DFT results

SmCuIn in P-62m | r²SCAN | resistivity rise at 300 K 0.34 % per K | resistivity at 77 K 7.8 μΩ cm | resistivity of 8nm wire along best of three axes at 300 K 28 μΩ cm | current weighted mean free path at 300 K 6.2 nm | Drude lifetime at 300 K 11 fs | electronic thermal conductivity by Wiedemann Franz at 300 K 19 W/(m K)